* MgZnO2 (Pna21): r2SCAN with independent particles and HSE06's gap, where absorption reaches 1 per μm threshold energy hν for an absorption coefficient of 1 per micron 3.89 eV
* monoclinic ScO2 (C2/m): r2SCAN with independent particles and HSE06's gap, where absorption reaches 1 per μm (remark: by direct transitions alone, 0.18 eV above the indirect gap) threshold energy hν for an absorption coefficient of 1 per micron 5.49 eV
* triclinic AuSeO3 (P-1): r2SCAN with independent particles and HSE06's gap, where absorption reaches 1 per μm (remark: by direct transitions alone, 0.29 eV above the indirect gap) threshold energy hν for an absorption coefficient of 1 per micron 2.80 eV
* orthorhombic BaTi2O5 (Pnma), gap: HSE06, wavelength: 589, thickness: 500: r2SCAN with independent particles and HSE06's gap, where absorption reaches 1 per μm (remark: by direct transitions alone, 0.31 eV above the indirect gap) threshold energy hν for an absorption coefficient of 1 per micron 4.85 eV
* rhombohedral KInO2 (R-3m): r2SCAN with independent particles and HSE06's gap, where absorption reaches 1 per μm (remark: by direct transitions alone, 0.42 eV above the indirect gap) threshold energy hν for an absorption coefficient of 1 per micron 4.39 eV
* trigonal Al4C2SeS (P3m1): r2SCAN with independent particles and HSE06's gap, where absorption reaches 1 per μm (remark: by direct transitions alone, 0.75 eV above the indirect gap) threshold energy hν for an absorption coefficient of 1 per micron 4.01 eV
* orthorhombic FeAlTiO5 (Cmc21), gap: HSE06, wavelength: 589, thickness: 500: r2SCAN+U with independent particles and HSE06's gap, where absorption reaches 1 per μm (remark: by direct transitions alone, 0.21 eV above the indirect gap) threshold energy hν for an absorption coefficient of 1 per micron 3.90 eV
* BiTa7O19 (P-6c2): r2SCAN with independent particles and HSE06's gap, where absorption reaches 1 per μm (remark: by direct transitions alone, 0.08 eV above the indirect gap) threshold energy hν for an absorption coefficient of 1 per micron 4.54 eV